{"compound": "TiPd2", "space_group": "I4/mmm", "method": "r2SCAN", "cell volume per atom [Å³/atom]": 15.2}
{"compound": "TiS3 (titanium trisulfide)", "space_group": "P21/m, monoclinic", "system": "point defect Te_S (site 2 of 3), 1 in 24", "method": "HSE06+D3(BJ)", "remark": "doubtful: it includes the strain energy of another functional's geometry", "energy of substitution [eV]": 0.99}
{"compound": "Ag2GeTe3", "space_group": "Cm, monoclinic", "system": "neutral point defect Ag_i, 30-atom cell", "method": "LDA", "density of states within about 0.4 eV of the Fermi energy [states/eV per atom]": 0.262}
{"compound": "Ti2PdSi2", "space_group": "P4/mbm, tetragonal", "system": "neutral point defect Pd_Ti, 30-atom cell", "method": "HISS", "remark": "doubtful: the average over energy may be far from the value at the Fermi level itself, and can even change the other way", "density of states within about 0.4 eV of the Fermi energy [states/eV per atom]": 0.339}
{"compound": "stannite-type Cu2ZnSiTe4", "system": "point defect Mo_Si, 1 in 5", "method": "HSE06", "remark": "doubtful: it includes the strain energy of another functional's geometry", "energy of substitution [eV]": 1.37}
{"compound": "Zr3GeSi", "space_group": "Cmmm, orthorhombic", "method": "r2SCAN", "heat of formation [eV per atom]": -0.92}
{"compound": "RbAgO2", "space_group": "C2/c, monoclinic", "system": "(100) facet, 16.3 Å film", "method": "HSE06", "surface energy per unit area [J m⁻²]": 0.45}
{"compound": "Mn2CrGeS6", "space_group": "R3, rhombohedral", "system": "neutral point defect Cr_Mn (site 1 of 2), 30-atom cell", "method": "r2SCAN", "density of states within about 0.4 eV of the Fermi energy [states/eV per atom]": 0.310, "spin polarization P close to the Fermi level [%]": 35.61, "cell spin magnetic moment [Bohr magnetons]": 30.82, "highest spin magnetic moment among all atomic sites [Bohr magnetons]": 4.087}
{"compound": "HfVO4", "space_group": "C2/m, monoclinic", "system": "point defect Bi_V, 1 in 6", "method": "r2SCAN", "calculated HOMO-LUMO gap [eV]": 0.461}
{"compound": "ordered Ba3.5Sr0.5PdAu3", "space_group": "Fmm2, orthorhombic", "method": "MACE-MPA-0 (machine-learned potential)", "heat of formation [eV per atom]": -0.69}
{"compound": "ScWO4", "space_group": "Cmmm", "method": "r2SCAN", "heat of formation [eV per atom]": -2.85}
{"compound": "Ba2AuCu", "space_group": "R3m", "system": "(11-20) surface, 4.5 Å film", "method": "r2SCAN", "surface energy per unit area [J m⁻²]": 0.54}
{"compound": "FeIrMnGa", "space_group": "F-43m, cubic", "method": "PBEsol+DMFT", "calculated band-gap energy [eV]": 0.00}
{"compound": "U2W", "space_group": "I4/mmm", "method": "OFR2", "density of states within about 0.2 eV of the Fermi energy [states/eV per atom]": 2.222, "average v_F [10⁵ m/s]": 2.229}
{"compound": "RuRh2Ga3", "space_group": "P-3m1, trigonal", "method": "HSE06", "calculated band-gap energy [eV]": 0.00}
{"compound": "ordered GaSe0.75S0.25", "space_group": "Pmc21, orthorhombic", "method": "HSE06+D3", "cell volume per atom [Å³/atom]": 24.3}